{"formula": "gallium arsenide/GaAs1−xSbx (x = 0.25) heterostructure, (001) orientation, at the in-plane lattice constant of AlAs0.9375P0.0625", "xc": "HSE06 with spin–orbit coupling", "electron barrier from the first layer into the second [eV]": 0.021, "hole barrier from the first layer into the second [eV]": -0.381, "theoretical first layer's gap [eV]": 1.300, "theoretical second layer's gap [eV]": 0.940}
{"formula": "sodium (110)/Sn-terminated 211 MAX-structured zirconium tin carbide (0001) interface", "xc": "r2SCAN+rVV10", "work of separation [J/m²]": 1.65, "work of adhesion (at most twice the metal's surface energy) [J/m²]": 0.53, "contact angle [degrees]": 0, "spacing [Å]": 2.53}
{"formula": "Al0.625Ga0.375As/AlAs0.875P0.125 on GaAs(110)", "xc": "HSE06 with spin–orbit coupling", "electron barrier from the first layer into the second [eV]": -0.245, "hole barrier from the first layer into the second [eV]": 0.280, "theoretical first layer's gap [eV]": 1.952, "theoretical second layer's gap [eV]": 1.987}
{"formula": "Pm-3m FeRh(100) on I4/mmm MoSi2(001)", "xc": "r2SCAN+rVV10", "work of separation [J/m²]": 4.90, "shortest distance across [Å]": 2.22, "contact potential [eV]": -0.26}
{"formula": "Fm-3m La(111) on R-3m LaCuO2(01-12)", "xc": "r2SCAN+rVV10 with HSE06 band edges", "remark": "this method failed a lab check: a barrier's change between two metals on one substrate", "electron barrier [eV]": 1.01, "hole barrier [eV]": 2.80}
{"formula": "substitutional As on the Si site at the C54-TiSi2(010)/Si(001) interface", "case": "at a coverage of 1.35 × 10¹⁴ atoms cm⁻²", "xc": "DFT (r2SCAN)", "remark": "an idealized interface; this method failed its lab check", "shift of the electron barrier (doped less clean) [eV]": 0.00}
{"formula": "Im-3m niobium (110) grown on I-42m Cu2ZnSiTe4 (001)", "xc": "r2SCAN+rVV10", "remark": "this method failed a lab check: work of separation", "work of separation [J/m²]": 2.21}
{"formula": "Pb(001) on BaO-ended BaTiO3(001) (cubic perovskite structure)", "xc": "r2SCAN+rVV10", "remark": "this method failed a lab check: a work of adhesion's change between two substrates", "work of separation [J/m²]": 0.37, "work of adhesion (at most twice the metal's surface energy) [J/m²]": 0.37, "contact angle [degrees]": 101}
{"formula": "Im-3m tungsten (110)/F-43m silver iodide (110)", "xc": "r2SCAN+rVV10 with HSE06 band edges", "remark": "this method failed a lab check: a barrier's change between two metals on one substrate", "electron barrier [eV]": 0.25, "hole barrier [eV]": 2.03}
{"formula": "indium (101)/Al-terminated γ-LiAlO2-structured lithium aluminate (101) interface", "xc": "r2SCAN+rVV10", "spacing [Å]": 1.96}
{"formula": "Fm-3m dirhodium phosphide (110)/Amm2 barium titanate (010)", "xc": "r2SCAN+rVV10 with HSE06 band edges", "remark": "this method failed a lab check: a barrier's change between two metals on one substrate", "electron barrier [eV]": 0.53, "hole barrier [eV]": 2.98}
{"formula": "β-AlxIn1−xGaO3 (x = 0.75)/β-(InxGa1−x)2O3 (x = 0.125) heterostructure, (−201) orientation, at the in-plane lattice constant of β-Al0.75In0.25GaO3", "xc": "a dielectric-dependent hybrid with spin–orbit coupling", "electron barrier from the first layer into the second [eV]": -0.540, "theoretical first layer's gap [eV]": 5.516, "theoretical second layer's gap [eV]": 4.867}
{"formula": "P6/mmm hafnium diboride (10-11)/F-43m aluminum antimonide (110)", "xc": "r2SCAN+rVV10 with HSE06 band edges", "remark": "this method failed a lab check: a barrier's change between two metals on one substrate", "electron barrier [eV]": 0.76, "hole barrier [eV]": 0.79}
{"formula": "indium phosphide (110) with a tin overlayer", "xc": "DFT (r2SCAN)", "interface energy [J/m²]": 0.44}
{"formula": "Ia-3d gadolinium gallium garnet (110) grown on Pm-3m barium zirconate (110)", "xc": "r2SCAN+rVV10", "work of separation [J/m²]": 2.08, "shortest distance across [Å]": 1.83, "interface dipole [eV]": -0.69}
{"formula": "Fm-3m iridium (100) grown on P63mc gallium nitride (11-20)", "xc": "r2SCAN+rVV10", "shortest distance across [Å]": 2.12, "interface dipole [eV]": 0.84}